Calculations on a neutral Te<sub>Br</sub> center in Sr<sub>2</sub>TeBr<sub>2</sub> (space group R-3m) (35-atom simulation cell, with respect to the elemental phases) with r²SCAN+D3(BJ) yield a formation energy of 3.14 eV.

With r2SCAN, we obtain for a neutral Pd vacancy in Zr2Pt3PdSi4 (space group P-4m2) (40-atom cell, from the pure elements) a formation energy of 1.25 eV.

With HSE06, we obtain for a neutral V<sub>Ni</sub> center in Sr<sub>2</sub>NiCu (space group R3m) (28-atom simulation cell, with respect to the elemental phases) (remark: doubtful: it includes the strain energy of another functional's geometry) a formation energy of 0.28 eV.

Calculations on a neutral V<sub>Zn</sub> center in Li<sub>2</sub>MgZnN<sub>2</sub> (space group R3m) (24-atom simulation cell, with respect to the elemental phases) with MACE-MPA-0 (machine-learned potential) yield a formation energy of 2.14 eV.